DFT results

Ir₃PtAl₄ (space group P2/m); PET-MAD-S 1.6 (machine-learned potential); bulk modulus 191 GPa
Nb₂V₂C₃ (space group C2/m); PBEsol; bulk modulus 240 GPa
NaLi2LaBi2 (space group P-3m1); optB86b-vdW; bulk modulus 36 GPa
KYO2 (space group P63/mmc), at 10 GPa; PET-MAD-S 1.6 (machine-learned potential); bulk modulus 120 GPa
Sc4PtCu2Ga (space group R-3m); PET-OMat-S (machine-learned potential); bulk modulus 97 GPa
SrGeF6 (space group Fm-3m); PBEsol; bulk modulus 55 GPa
Li₂CaY₃S₆ (space group C2/m); PET-OMat-S (machine-learned potential); bulk modulus 57 GPa
BaIn2 (space group P6/mmm); PBEsol; bulk modulus 29 GPa
CoCu (space group R3̄m); PET-OMat-S (machine-learned potential); bulk modulus 169 GPa
Ca3Al3Si2NbO14 (space group P321); r2SCAN; bulk modulus 113 GPa
Al₁₃C₂ (space group R3̄m); HSE06; bulk modulus 72 GPa
VZr₂NbO₈ (space group Cmm2); PET-OMat-S (machine-learned potential); bulk modulus 189 GPa
ordered Cs₀.₂₅Rb₀.₇₅GdO₂ (space group R3̄m); MACE-MPA-0 (machine-learned potential); bulk modulus 74 GPa
La₂TiZnAs₂O₂ (space group P4̄m2); PBEsol; bulk modulus 84 GPa
CuGeSiP₃ (space group Cm), Cm order with 57% unlike pairs; PET-MAD-S 1.6 (machine-learned potential); bulk modulus 83 GPa
Fe₅Co₂Pt (space group R3m); MACE-MPA-0 (machine-learned potential); bulk modulus 195 GPa
ordered Sn₀.₅Si₁.₅O₃ (space group R3); rev-vdW-DF2; bulk modulus 54 GPa
Al₄SbSe₃ (space group I4/mmm); MACE-MPA-0 (machine-learned potential); bulk modulus 60 GPa
Ru2Sn3Pb (space group Fmm2); HSE06; bulk modulus 130 GPa
NpIn3 (space group Pm-3m); SevenNet-l3i5 (machine-learned potential); bulk modulus 53 GPa
Cd3HgSeTe3 (space group P3m1); r2SCAN; bulk modulus 43 GPa
TaHfW₂ (space group Fm3̄m), on the lattice of TaNbW2; vdW-DF2; bulk modulus 224 GPa
V₂CrMn (space group Fm3̄m); r2SCAN; bulk modulus 248 GPa
iron digermanide (space group P4/mmm), spins ferromagnetic; PBEsol; bulk modulus 141 GPa
MgTaCo₂ (space group Fm3̄m); r2SCAN; bulk modulus 173 GPa
ScHf₅N₄ (space group C2/m); PET-OMat-S (machine-learned potential); bulk modulus 185 GPa
Hf₂Mn (space group I4/mmm), on the lattice of Ta2Mn; r2SCAN; bulk modulus 205 GPa
Nb₃Ru₄Al (space group R3̄m); HSE06; bulk modulus 262 GPa
MnFe₅Co₂ (space group I4/mmm); PET-OMat-S (machine-learned potential); bulk modulus 181 GPa
RbHgBr3 (space group Pm-3m); PET-OMAD-S (machine-learned potential); bulk modulus 27 GPa
VGeO₄ (space group Pmmn); PBEsol; bulk modulus 238 GPa
Y₂PtZn (space group P4/mmm); WC; bulk modulus 92 GPa